First-principles data

* BaHg (space group Pm-3m), +2% biaxial strain parallel to (001), zero out-of-plane strain: PBE (remark: doubtful) strain-induced change in total energy 4.649 meV per atom